## CoP [Pnma]
PBE+D3 results
modulus of elasticity in shear (isotropic): 121 GPa
Young's modulus of a randomly oriented polycrystal: 307 GPa
isotropic Poisson's ratio: 0.264
C11: 386 GPa
C12: 154 GPa
C13: 128 GPa